Calculated properties

DD-PBE0 on HSE06 geometries run on anatase TiO2 in I41/amd, Ni on Ti's site, charge +1, spin 1/2, about Cs symmetry, nucleus: Ti with 6 O at 1.81 to 2.17 Å, 2.17 Å from the atom with the most spin (remark: hardly checked against measurements for such a metal; a lower, rearranged state exists) finished: isotropic part of the ⁴⁷Ti hyperfine tensor = 2.01 MHz, ⁴⁷Ti anisotropic hyperfine coupling b (A∥ = a + 2b) = 0.15 MHz